First-principles data

Compound & System & Functional & Remark & Result \\
\hline
gaseous CrCpF & name: (cyclopentadienyl)fluorochromium & CCSD(T)//ωB97X-D3(BJ) & not checked against measurements & vertical ionization energy 7.25 eV; adiabatic ionization energy 6.97 eV; vertical electron affinity 0.53 eV; adiabatic electron affinity 0.85 eV; anion vertical detachment energy 1.48 eV \\
gaseous MgCp2(OH2) & name: aquabis(cyclopentadienyl)magnesium & ωB97M-V//ωB97X-D3(BJ) & not checked against measurements & vertical ionization energy 7.68 eV; adiabatic ionization energy 7.28 eV \\
gaseous SbMe2(NHtBu) & name: (tert-butylamido)dimethylantimony & PBE0-D3(BJ)//ωB97X-D3(BJ) & not checked against measurements & vertical ionization energy 7.97 eV; adiabatic ionization energy 7.21 eV \\
gaseous Pt(CO)2(thf) & name: dicarbonyl(tetrahydrofuran)platinum & r²SCAN-D4//ωB97X-D3(BJ) & not checked against measurements & vertical ionization energy 8.33 eV; adiabatic ionization energy 7.46 eV; vertical electron affinity 0.45 eV; adiabatic electron affinity (the anion is in loosely held pieces) 1.12 eV; anion vertical detachment energy (the anion is in loosely held pieces) 1.46 eV \\
gaseous Sc(OH)(OiPr)2 & name: hydroxodiisopropoxoscandium & ωB97M-V//ωB97X-D3(BJ) & not checked against measurements & vertical ionization energy 9.45 eV; adiabatic ionization energy 8.73 eV; adiabatic electron affinity 0.20 eV; anion vertical detachment energy 0.50 eV \\
gaseous SeH(OSiMe3) & name: hydrido(trimethylsiloxo)selenium & r²SCAN-D4//ωB97X-D3(BJ) & not checked against measurements & vertical ionization energy 8.63 eV; adiabatic ionization energy 8.05 eV; adiabatic electron affinity 1.18 eV; anion vertical detachment energy 2.80 eV \\
gaseous SnCl3(hfac) & name: trichloro(hexafluoroacetylacetonato)tin & PBE0-D3(BJ)//ωB97X-D3(BJ) & not checked against measurements & vertical ionization energy 10.44 eV; adiabatic ionization energy 9.87 eV; vertical electron affinity 2.23 eV; adiabatic electron affinity 2.91 eV; anion vertical detachment energy 3.54 eV \\
gaseous Si(iBu)F3 & name: trifluoro(isobutyl)silane & CCSD(T)//ωB97X-D3(BJ) & not checked against measurements & vertical ionization energy 11.66 eV; adiabatic ionization energy 10.53 eV \\
gaseous Co(CO)2(NO)(PMe3) & name: dicarbonyl(nitrosyl)(trimethylphosphine)cobalt & PBE0-D3(BJ)//ωB97X-D3(BJ) & not checked against measurements & vertical ionization energy 7.34 eV; adiabatic ionization energy 6.90 eV; adiabatic electron affinity 0.56 eV; anion vertical detachment energy 1.27 eV \\
gaseous MgCp(NHtBu) & name: (tert-butylamido)(cyclopentadienyl)magnesium & r²SCAN-D4//ωB97X-D3(BJ) & not checked against measurements & vertical ionization energy 7.11 eV; adiabatic ionization energy 6.94 eV \\
gaseous BMe3(SMe2) & name: (dimethyl sulfide)trimethylboron & PBE0-D3(BJ)//ωB97X-D3(BJ) & not checked against measurements & vertical ionization energy 9.17 eV; adiabatic ionization energy 8.28 eV \\
gaseous La(NH2)(NMe2)2 & name: amidobis(dimethylamido)lanthanum & r²SCAN-D4//ωB97X-D3(BJ) & not checked against measurements & vertical ionization energy 6.51 eV; adiabatic ionization energy 6.38 eV; vertical electron affinity 0.27 eV; adiabatic electron affinity 0.36 eV; anion vertical detachment energy 0.48 eV \\
gaseous Hf(NHMe)(NMe2)3 & name: tris(dimethylamido)(methylamido)hafnium & r²SCAN-D4//ωB97X-D3(BJ) & not checked against measurements & vertical ionization energy 6.80 eV; adiabatic ionization energy 6.59 eV \\
gaseous MgPh2 & name: diphenylmagnesium & PBE0-D3(BJ)//ωB97X-D3(BJ) & not checked against measurements & vertical ionization energy 8.22 eV; adiabatic ionization energy 7.72 eV; adiabatic electron affinity 0.67 eV; anion vertical detachment energy 1.25 eV \\
gaseous La(NHMe)3 & name: tris(methylamido)lanthanum & B2GP-PLYP-D3(BJ)//ωB97X-D3(BJ) & not checked against measurements & vertical ionization energy 7.61 eV; adiabatic ionization energy (the cation is rearranged) 6.92 eV; adiabatic electron affinity 0.19 eV; anion vertical detachment energy 0.31 eV \\
gaseous Cr(CO)5(NCMe) & name: (acetonitrile)pentacarbonylchromium & B2GP-PLYP-D3(BJ)//ωB97X-D3(BJ) & not checked against measurements; the double hybrid and the other functionals disagree & vertical ionization energy 8.24 eV; adiabatic ionization energy 8.14 eV \\